| Compound | Symmetry | Theory | Result |
|---|---|---|---|
| Nb1 Sc1 Si2 | P2/c, no. 13 | r²SCAN | Im ε<sub>inter</sub> at ħω = 3 eV 13; Im ε<sub>inter</sub> at ħω = 5 eV 10 |
| TiPd8Al2 | Immm | r²SCAN | Im ε<sub>inter</sub> at ħω = 0.5 eV 54; Im ε<sub>inter</sub> at ħω = 0.75 eV 40; Im ε<sub>inter</sub> at ħω = 1 eV 31; Im ε<sub>inter</sub> at ħω = 1.25 eV 28; Im ε<sub>inter</sub> at ħω = 1.5 eV 34; Im ε<sub>inter</sub> at ħω = 2 eV 30 |
| Hf4Ru3Pd | Pmmm | r²SCAN | Im ε<sub>inter</sub> at ħω = 0.5 eV 46; Im ε<sub>inter</sub> at ħω = 0.75 eV 40; Im ε<sub>inter</sub> at ħω = 1 eV 26; Im ε<sub>inter</sub> at ħω = 1.25 eV 22; Im ε<sub>inter</sub> at ħω = 1.5 eV 21; Im ε<sub>inter</sub> at ħω = 2 eV 15 |
| Mg3Au2Zn4 | C2/m | r²SCAN | Im ε<sub>inter</sub> at ħω = 3 eV 9.4; Im ε<sub>inter</sub> at ħω = 5 eV 2.6 |
| Ag1 La3 Ni1 | C2/m, no. 12 | r²SCAN | Im ε<sub>inter</sub> at ħω = 3 eV 11; Im ε<sub>inter</sub> at ħω = 5 eV 5.5 |
| Al1 Mg3 Pt2 Y3 | P-62m, no. 189 | r²SCAN | Im ε<sub>inter</sub> at ħω = 0.5 eV 88; Im ε<sub>inter</sub> at ħω = 0.75 eV 43; Im ε<sub>inter</sub> at ħω = 1 eV 31; Im ε<sub>inter</sub> at ħω = 1.25 eV 25; Im ε<sub>inter</sub> at ħω = 1.5 eV 26; Im ε<sub>inter</sub> at ħω = 2 eV 17 |
| Au1 Cu1 N2 Ti4 | P-6m2, no. 187 | r²SCAN | Im ε<sub>inter</sub> at ħω = 3 eV 14; Im ε<sub>inter</sub> at ħω = 5 eV 9.1 |
| B1 La1 Rh3 | Pm-3m, no. 221 | r²SCAN | Im ε<sub>inter</sub> at ħω = 3 eV 14; Im ε<sub>inter</sub> at ħω = 5 eV 13 |
| Bi1 Co1 La4 | C2/c, no. 15 | r²SCAN | Im ε<sub>inter</sub> at ħω = 3 eV 15; Im ε<sub>inter</sub> at ħω = 5 eV 6.2 |
| O2 Sc4 Si3 Y2 | I4/mmm, no. 139 | r²SCAN | Im ε<sub>inter</sub> at ħω = 0.5 eV 32; Im ε<sub>inter</sub> at ħω = 0.75 eV 16; Im ε<sub>inter</sub> at ħω = 1 eV 14; Im ε<sub>inter</sub> at ħω = 1.25 eV 15; Im ε<sub>inter</sub> at ħω = 1.5 eV 14; Im ε<sub>inter</sub> at ħω = 2 eV 13 |
| Ir2 Sn1 Sr2 | C2/c, no. 15 | r²SCAN | Im ε<sub>inter</sub> at ħω = 0.5 eV 27; Im ε<sub>inter</sub> at ħω = 0.75 eV 24; Im ε<sub>inter</sub> at ħω = 1 eV 22; Im ε<sub>inter</sub> at ħω = 1.25 eV 18; Im ε<sub>inter</sub> at ħω = 1.5 eV 17; Im ε<sub>inter</sub> at ħω = 2 eV 16 |
| Ce1 Ni2 Si2 | I4/mmm, no. 139 | r²SCAN | Im ε<sub>inter</sub> at ħω = 0.5 eV 56; Im ε<sub>inter</sub> at ħω = 0.75 eV 39; Im ε<sub>inter</sub> at ħω = 1 eV 36; Im ε<sub>inter</sub> at ħω = 1.25 eV 32; Im ε<sub>inter</sub> at ħω = 1.5 eV 27; Im ε<sub>inter</sub> at ħω = 2 eV 12 |
| YMgCuAu | F-43m | r²SCAN | Im ε<sub>inter</sub> at ħω = 0.5 eV 79; Im ε<sub>inter</sub> at ħω = 0.75 eV 44; Im ε<sub>inter</sub> at ħω = 1 eV 20; Im ε<sub>inter</sub> at ħω = 1.25 eV 11; Im ε<sub>inter</sub> at ħω = 1.5 eV 7.9; Im ε<sub>inter</sub> at ħω = 2 eV 4.9 |
| Heusler Co<sub>2</sub>TiAl | Fm-3m, no. 225 | r²SCAN | Im ε<sub>inter</sub> at ħω = 0.5 eV 8.7; Im ε<sub>inter</sub> at ħω = 0.75 eV 12; Im ε<sub>inter</sub> at ħω = 1 eV 8.4; Im ε<sub>inter</sub> at ħω = 1.25 eV 8.8; Im ε<sub>inter</sub> at ħω = 1.5 eV 13; Im ε<sub>inter</sub> at ħω = 2 eV 20 |
| La1 P1 Rh3 | I4mm, no. 107 | r²SCAN | Im ε<sub>inter</sub> at ħω = 3 eV 16; Im ε<sub>inter</sub> at ħω = 5 eV 6.6 |
| Pd3Au5 | Cmmm | r²SCAN | Im ε<sub>inter</sub> at ħω = 0.5 eV 16; Im ε<sub>inter</sub> at ħω = 0.75 eV 19; Im ε<sub>inter</sub> at ħω = 1 eV 22; Im ε<sub>inter</sub> at ħω = 1.25 eV 21; Im ε<sub>inter</sub> at ħω = 1.5 eV 19; Im ε<sub>inter</sub> at ħω = 2 eV 15 |